DFT results

Calculations on Ir1 Mg1 Ti1 Zn1 (space group F-43m, No. 216) with SG4 yield a formation energy of -0.42 eV per atom.